Compound & System & Method & Li–O nearest-neighbour bond length for charge +1 [angstrom] & Li off-site displacement, q = +1 [angstrom] & Li–O nearest-neighbour bond length for charge 0 [angstrom] & Li off-site displacement, q = 0 [angstrom] & Li–O nearest-neighbour bond length for charge -3 [angstrom] & Li off-site displacement, q = -3 [angstrom] \\
\hline
monoclinic ZrO$_2$ & Li$_{Zr}$ defect & DD-RSH-CAM & 1.91 & 0.77 & 1.91 & 0.60 & 1.95 & 0.26 \\